{"compound": "Y3Ni2Ga9", "space_group": "Immm", "system": "(123) surface, no spin", "method": "r²SCAN", "γ_surf [J/m2]": 1.2}
{"compound": "Ba3Ti3O8", "space_group": "C2/m", "method": "HSE06", "formation energy per atom [eV per atom]": -3.1}
{"compound": "Y-Ta-Pt compound YTaPt6", "space_group": "P4/mmm, No. 123", "system": "point defect F_i", "method": "r²SCAN", "binding energy Eb of one inserted F atom [eV]": 0.27, "effective volume of one added fluorine atom [Å³]": 15.9, "change in the cell's net magnetic moment due to a single fluorine interstitial [Bohr magnetons]": 0.00}
{"compound": "Gd24Ga7BO48", "space_group": "Cm, No. 8", "method": "r²SCAN", "mass density [g/cc]": 7.62, "energy above the lowest-energy combination of other phases [meV/atom]": 14, "cohesive energy [eV per atom]": 6.59}
{"compound": "barium thorium hafnium oxide Ba2ThHf6O16", "space_group": "R-3, No. 148", "method": "HSE06", "calculated Eg^dir [eV]": 5.91, "calculated band gap in the presence of spin-orbit coupling [eV]": 5.68}
{"compound": "trinickel tetrasulfide(100) surface", "space_group": "Fd-3m, No. 227", "method": "the study of adsorption in HSE06+D4 (starting from r²SCAN's structures)", "energy of adsorption of hydrogen from D4-corrected HSE06 [eV]": -0.59, "CO adsorption energy (HSE06+D4) [eV]": -0.23, "E_ads(H) − E_ads(CO) (HSE06+D4) [eV]": -0.36}
{"compound": "dihafnium silicide", "space_group": "I4/mcm, No. 140", "method": "r²SCAN", "volume per atom [Å³/atom]": 19}
{"compound": "thallium cadmium trichloride(101) surface", "space_group": "Pnma, No. 62", "method": "r²SCAN+rVV10", "γ_surf [J/m2]": 0.3}
{"compound": "Ga2GeS", "space_group": "I-42d", "method": "HSE06", "calculated Eg^dir [eV]": 1.47, "calculated band gap in the presence of spin-orbit coupling [eV]": 1.45, "mass density [g/cc]": 4.54, "energy above the lowest-energy combination of other phases [meV/atom]": 20}
{"compound": "yttrium ruthenium silicide Y2Ru2Si", "space_group": "C2/c, No. 15", "method": "r²SCAN", "magnetic moment per atom [Bohr magnetons per atom]": 0.0}
{"compound": "Mn3Ni2RhP3", "space_group": "Amm2", "method": "r²SCAN", "incompressibility [GPa]": 148}
{"compound": "1T-rhodium ditelluride", "method": "r²SCAN+D4", "formation energy per atom [eV per atom]": -0.4}
{"compound": "Ag16Hg7RuSi8O32", "space_group": "P1", "method": "r²SCANh", "remark": "the magnetic order is undecided", "magnetic moment per atom [Bohr magnetons per atom]": 0.1}
{"compound": "Pt9Ag17Cd", "space_group": "R3m", "system": "no spin", "method": "r²SCAN", "mass density [g/cc]": 13.89, "cohesive energy [eV per atom]": 3.81, "total density of states (TDOS) at EF [per eV per atom]": 0.365}
{"compound": "aluminum chromium oxide AlCr2O6", "space_group": "P321, No. 150", "method": "r²SCAN", "magnetic moment per atom [Bohr magnetons per atom]": 0.3}
{"compound": "sodium neodymium sulfide NaNdS2", "space_group": "R-3m, No. 166", "system": "(10-14) surface plane", "method": "r²SCAN+rVV10", "remark": "4f levels left out", "E_vac − E_VBM [eV]": 5.2}
{"compound": "Al3Hf16N12Cl", "space_group": "P63/mmc", "system": "no spin", "method": "r²SCAN", "formation energy per atom [eV per atom]": -1.5}
{"compound": "L10 iron palladium", "method": "r²SCAN", "volume per atom [Å³/atom]": 14}
{"compound": "BiMg4Ga7Sn4N16(114) surface", "space_group": "I-4, No. 82", "method": "r²SCAN", "γ_surf [J/m2]": 1.5}
{"compound": "olivine LiScGeO4(101) surface", "method": "r²SCAN", "γ_surf [J/m2]": 1.1}
{"compound": "KCu4S3", "space_group": "P4/mmm", "method": "r²SCAN", "magnetic moment per atom [Bohr magnetons per atom]": 0.0}
{"compound": "manganese vanadium oxide MnV2O5", "space_group": "Cmcm, No. 63", "method": "HSE06", "calculated Eg^dir [eV]": 2.36, "mass density [g/cc]": 4.33, "energy above the lowest-energy combination of other phases [meV/atom]": 18}
{"compound": "Sr3Ta2O8", "space_group": "C2/c", "method": "HSE06", "magnetic moment per atom [Bohr magnetons per atom]": 0.0}
{"compound": "indium niobium sulfide InNb2S4", "space_group": "Imm2, No. 44", "method": "r²SCAN+rVV10", "rigidity modulus [GPa]": 30, "elastic modulus (E) [GPa]": 74}